amorphous InGaZnO4 (cooled at 3 K/ps), O atom (neighbours Ga at 1.86 Å (which has 4 O), Ga at 1.88 Å (4 O), Ga at 1.88 Å (4 O)), defect-free, quenched sample 3 by r²SCAN (remark: not checked against measurements; a learned potential made the glass) → O 1s binding energy shift in the initial-state approximation, relative to the O mean in the pristine film 0.71 eV